Computed values

r2SCAN+rVV10 predicts that single Sc atom on free-standing ML 1T-PtSe2 with a top-bottom Se vacancy pair at the shortest possible separation (remark: this method missed its lab check; a lower state that displaces an atom of the sheet isn't counted) has a binding energy (at its deepest site, against the free atom, positive if bound) of 6.78 eV, an energy relative to bulk Sc (at its deepest site) of -2.58 eV and an energy relative to an adatom on the pristine sheet (at its deepest site) of -2.32 eV.

RPBE on rescaled r2SCAN geometries gives the Mg-C pair (Mg on Ru's site and interstitial C) in Ru in P63/mmc (96-site supercell, 4.51 Å apart, sharing 1 host neighbour, C beside 6 Ru) (remark: not checked against measurements; the interaction reaches far, so further shells and periodic images may matter) a binding energy (positive if they attract) of 0.058 eV.

RPBE on rescaled r2SCAN geometries predicts that the Ti-Ti pair (Ti on Co's site) in Co in Fm-3m (108-site supercell, 4.29 Å apart, on lattice sites 4.30 Å apart, sharing 2 host neighbours, parallel moments) (remark: the same calculation in r2SCAN missed its lab check on indium's pairs in Cu and Ag) has a binding energy (positive if they attract) of -0.022 eV.

DFT-r2SCAN predicts that the Ru-Ti pair (Ru on Cu's site and Ti on Cu's site) in Cu in #225 (108-site cell, d_pair = 2.34 Å, site-to-site distance 2.53 Å, 4 host neighbors in common) (remark: this method missed its lab check on indium's pairs in Cu and Ag; the interaction reaches far, so further shells and periodic images may matter) has a binding energy (positive if they attract) of 0.808 eV.

RPBE on rescaled r2SCAN geometries predicts that the W-C pair (W on Mo's site and interstitial C) in Mo in #229 (separated by 3.94 Å, 1 host atom adjacent to both, 6 Mo around C, 108-site supercell) (remark: not checked against measurements) has a binding energy (positive if they attract) of -0.030 eV.

HSE06+rVV10 on r2SCAN+rVV10 geometries predicts that one Na atom on free-standing pristine graphene, at 2% biaxial tension (remark: the same calculation in r2SCAN+rVV10 missed its lab check; may not be converged) has a binding energy (at its deepest site, against the free atom, positive if bound) of 1.00 eV and an energy relative to the free atom (at the transition state for passing through) of 12.66 eV.

DFT-r2SCAN gives the F-O pair (F off-centre on a vacant Ru site and interstitial O) in RuAl in #221 (CsCl type structure, 108-site supercell, 4.54 Å apart, sharing no host neighbours, F beside 2 Al, O beside 2 Al and 4 Ru) (remark: not checked against measurements; may include binding to the vacancy beside F; may not be converged with the k-mesh) a binding energy (positive if they attract) of -0.013 eV.

rev-vdW-DF2 on r2SCAN+rVV10 geometries predicts that one P atom interacting with a free-standing 1H-WS2 monolayer containing one V_S on its top face (remark: barely checked against measurements) has a binding energy (at its deepest site, against the free atom, positive if bound) of 4.61 eV and an energy relative to an adatom on the pristine sheet (at its deepest site) of -3.86 eV.

rev-vdW-DF2 on r2SCAN+rVV10 geometries predicts that one Rh atom on free-standing pristine monolayer 1T-PtSe2 (remark: the same calculation in r2SCAN+rVV10 missed its lab check; may not be converged; at its deepest site the atom has taken the place of one Pt, which it pushed off) has a binding energy (at its deepest site, against the free atom, positive if bound) of 3.73 eV.

PBEsol on rescaled r2SCAN geometries predicts that the H-O pair (interstitial H and interstitial O) in Rh in #225 (108-site supercell, H–O distance 4.12 Å, no shared host neighbors, H coordinated by 6 Rh and O by 4 Rh) (remark: not checked against measurements) has a binding energy (positive if they attract) of 0.008 eV.

rev-vdW-DF2 on r2SCAN+rVV10 geometries predicts that Cd single atom + V_S(top) in free-standing 1T-ZrS2 monolayer (remark: the same calculation in r2SCAN+rVV10 missed its lab check) has a binding energy (at its deepest site, against the free atom, positive if bound) of 0.90 eV, an energy relative to the free atom (at the transition state for passing through) of 2.25 eV, an energy relative to an adatom on the pristine sheet (at its deepest site) of -0.72 eV and an energy relative to an adatom on the pristine sheet (at the transition state for passing through) of 2.43 eV.

RPBE-D3(0) on r2SCAN+rVV10 geometries gives one Se atom on free-standing monolayer h-BN with a four-atom hole (one N and its three neighbours) (remark: barely checked against measurements) a binding energy (at its deepest site, against the free atom, positive if bound) of 4.42 eV.